formula  symmetry  case  theory  average volume per atom [Å³ per atom]
CsCeO2  P4/mmm  ε_[001] = +2%, uniaxial  LDA  21.6